Computed values

GGA-PBEsol run on anti-ThCr2Si2-type La2BiO2, Nb_La center, 10% Nb finished: density of states N(E) averaged over approximately EF ± 0.4 eV = 0.298 states/eV per atom
r²SCAN run on RuCoGaSi in F-43m, no. 216, neutral Ru_Co center, 32-atom cell finished: density of states N(E) averaged over approximately EF ± 0.4 eV = 0.353 states/eV per atom
PET-OMAD-S (machine-learned potential) run on Ta4W5 in P-3m1, no. 164 finished: V/N = 16 Å³/atom
r²SCAN run on CaCdPH(11-20) in P63mc, no. 186, 6.3 Å film finished: theoretical minimum direct band gap = 1.732 eV
GGA-PBEsol run on V2TaNbO8 in Immm, no. 71 finished: density of states N(E) averaged over approximately EF ± 0.4 eV = 0.520 states/eV per atom, degree of spin polarisation around EF = 81.69 %, largest local magnetic moment (spin contribution) = 1.367 μB
LDA run on LiH2N in C2/c finished: hole conductivity effective mass (directional harmonic mean) = 1.081 m_e
vdW-DF-cx run on VMoC in P3m1, no. 156, neutral Vac_Mo center, 27-atom cell finished: density of states N(E) averaged over approximately EF ± 0.4 eV = 0.567 states/eV per atom
LDA run on potassium nitrite(001) in P21/c, no. 14, 13.4 Å film (remark: doubtful: it includes the strain energy of another functional's geometry) finished: surface formation energy = 0.2 J/m²
RS-DDH run on Hf3Zr2S9Se in P3m1, no. 156 finished: theoretical widest gap in the density of states around EF = 1.156 eV, theoretical gap between the highest occupied and lowest unoccupied levels = 1.156 eV
LDA run on nickelous oxalate in P21/c, no. 14 (remark: not the ground state) finished: largest local magnetic moment (spin contribution) = 1.566 μB
LDA run on ZrTiVN3 in P3m1, no. 156 finished: density of states N(E) averaged over approximately EF ± 0.4 eV = 0.571 states/eV per atom
HSE run on Ta2WGe6 in C222, (001) surface, 6.7 Å film finished: electron work function = 4.3 eV
HSE run on Ga6P4AsSb in Pm, no. 6 finished: theoretical widest gap in the density of states around EF = 1.147 eV, theoretical gap between the highest occupied and lowest unoccupied levels = 1.147 eV
EAM (force field) run on Ti5CuNi2 in I4/mmm, no. 139 finished: Hill shear modulus = 32.23 GPa, VRH-averaged elastic modulus E = 88.49 GPa, highest Γ-point phonon frequency of the simulation cell = 359.4 cm-1, ν_VRH = 0.373, aggregate compressional wave velocity VP = 5.277 km/s, S-wave velocity of the polycrystalline material = 2.377 km/s
LDA run on CsB3H3 in Fm-3m, no. 225, C_B center, 1 in 24 (remark: doubtful: it includes the strain energy of another functional's geometry) finished: energy of substitution = 2.5 eV
HSE run on Ba2CaS3(100) in Immm, no. 71, 6.4 Å film finished: mean distance to the closest neighbouring atom = 2.949 Å, film thickness (nucleus to nucleus) = 4.374 Å, minimum interatomic distance = 2.755 Å